wurtz-kesterite SnZnLi2Se4, Li-site Pb (site 1 of 2), site fraction 1/8 by r2SCAN+rVV10 => total magnetic moment per cell 1 μ_B, largest local magnetic moment (spin contribution) 0.166 μ_B
ordered Hf0.75Ti0.25S1.75Se0.25 in Cm, neutral S-site vacancy (site 6 of 7), 36-atom simulation cell by mTASK => total magnetic moment per cell 2 μ_B, largest local magnetic moment (spin contribution) 0.830 μ_B
ordered ZnS0.25Se0.75 in P-4m2, Se-site As (site 2 of 2), site fraction 1/12 by DFT (LDA) (remark: doubtful) => total magnetic moment per cell 0.289 μ_B, largest local magnetic moment (spin contribution) 0.126 μ_B
Sr2RuCoO6 in C2/m, neutral Ru vacancy, 40-atom cell by DFT-HSE06 => total magnetic moment per cell 20 μ_B, largest local magnetic moment (spin contribution) 2.476 μ_B
zinc-blende beryllium selenide, Be-site Ir, site fraction 1/27 by DFT (LDA) (remark: doubtful) => total magnetic moment per cell 0.000 μ_B, largest local magnetic moment (spin contribution) 0.001 μ_B
ordered MoSe1.5Te0.5 in P-6m2, Te-site Br, site fraction 1/6 by HSE06+D3(BJ) (remark: doubtful) => total magnetic moment per cell 1 μ_B
KScTl2I6 in R3, Te substituting for I (site 1 of 2), 1 in 18 by r2SCAN+rVV10 => total magnetic moment per cell 1 μ_B, largest local magnetic moment (spin contribution) 0.419 μ_B
Al3In4P6As in R3m, In-site Ge (site 1 of 4), site fraction 1/12 by DFT-HSE06 (remark: doubtful) => total magnetic moment per cell 0.500 μ_B, largest local magnetic moment (spin contribution) 0.068 μ_B